First-principles data

- L12 AgPt3, +2.25% uniaxial strain along [111], other dimensions held: EAM (force field) strain energy per atom 7.847 meV atom⁻¹, longitudinal stress in uniaxial tension (+) or compression (−) 6.936 GPa
- Ag2Cu2AlInGa2Se4Te4 (C2), -1% biaxial strain in the (100) plane: DFT (r2SCAN) maximum distance from Ag to its first-shell neighbors 2.748 Å, ε⊥ (normal to the (100) plane) 0.818 %
- MoFe3B4 (Cm): DFT (r2SCAN) atomic volume 9 Å³/atom
- tetragonal CuSbN2 (I-42d, No. 122): PET-OMAD-S (machine-learned potential) heat of formation 0.5 eV per atom